First-principles data

Q: What does DFT-PBEsol give for an Au atom occupying a Mo lattice site in β-ZnMoO4 (1 out of 4)?
A: The ΔE_sub is 9.88 eV.

Q: What does hybrid DFT (HSE06) give for the As2 Zn1(001) surface [P43212] (slab thickness = 14.5 Å)?
A: The surface energy γ is 0.37 J m-2.

Q: What does hybrid DFT (HSE06) give for MnFeCo2Ni6 [P21/m] (remark: doubtful: the run may have ended in a false, metastable or unconverged electronic or spin state)?
A: The magnetic moment is 1.56 μ_B/atom.

Q: What does DFT (r2SCAN) give for the (10-11) surface of Mn3Ge2 [R-3m] (8.4 Å film)?
A: The density of electronic states g(E) within roughly 0.2 eV on either side of the Fermi level is 0.639 states/eV per atom, the near-E_F spin polarization is -12.44 % and the largest local magnetic moment (spin contribution) is 4.079 μ_B.